Simulation summary

| crystal | space group | system | theory | result |
|---|---|---|---|---|
| tetragonal TiSiC$_2$ | P$\bar{4}$m2 | -2% [001] uniaxial strain | evGW0@r2SCAN | computed smallest direct gap 1.033 eV |
| Al2TeSe4 | I4/m | - | DD-r2SCANH | computed smallest direct gap 2.723 eV |
| Pb2CdSnTe4 | R3m | +2% uniaxial strain along [0001] | HSE06 | computed smallest direct gap 1.087 eV; energy relative to the unstrained cell 0.809 meV/atom; uniaxial stress, positive in tension 0.459 GPa |
| monoclinic BiPSe$_2$I$_2$ | Pm | - | r2SCAN0 | computed smallest direct gap 2.333 eV |
| rhombohedral strontium silicofluoride (SrSiF$_6$) | R$\bar{3}$ | - | HSE06 | computed smallest direct gap 10.11 eV |
| orthorhombic ScMoN$_3$ | Ama2 | (100) in-plane biaxial strain of +4.5% | DD-RSH-CAM | computed smallest direct gap 2.587 eV |
| tetragonal Cd$_2$SiTe$_4$ | I$\bar{4}$2m | cell parameters taken from Mg$_2$SiTe$_4$ | GAM | computed smallest direct gap 1.483 eV |
| triclinic Na$_2$LiInBr$_2$Cl$_4$ | P1 | +1.6% [100] uniaxial strain | TASK | computed smallest direct gap 4.869 eV |